YCd<sub>2</sub> (P6/mmm) by a learned potential, quasi-harmonic to first order, on a structure that the potential relaxed and DFT didn't => orientationally averaged coefficient of linear thermal expansion α at 300 K from a machine-learned interatomic potential 15.7 ppm/°C, thermodynamic Grüneisen parameter at 300 K computed with a machine-learned interatomic potential 1.66, thermal pressure coefficient at 300 K from a machine-learning potential 2.81 MPa/K, a-axis CTE at 300 K (MLIP) 5.4 ppm/°C, b-axis CTE at 300 K (ML potential) 5.4 ppm/°C, axial thermal expansivity (1/c)(dc/dT) at 300 K from an ML potential 36.3 ppm/°C
InCrS3 (R3c) by r²SCAN (remark: the magnetic order is undecided) => net spin moment 0.60 μB per atom